Compound; Theory; Result
CdCl2-type NiCl2; DFT (PBE); static dielectric constant 5.7
vacancy-ordered double perovskite Rb2SnBr6; HSE06+D3; ΔHf -1.38 eV atom⁻¹